- Ca₃TeC₃ (P-6m2, hexagonal): rSCAN median of the optical transition energies 5.075 eV
- Mg₄Te₃SO₁₆ (P-43m, cubic): HSE06 median of the optical transition energies 11.75 eV
- Ir₄Bi₃SbSe₄ (R3, rhombohedral): TASK median of the optical transition energies 3.425 eV
- beryllium mercury lead sulfide BeHg₂PbS₄ (P-42m, tetragonal): PBEsol median of the optical transition energies 4.013 eV